First-principles data

CeCu2Ge2 (I4/mmm), (112) surface; r²SCAN; electron work function: 4.08 eV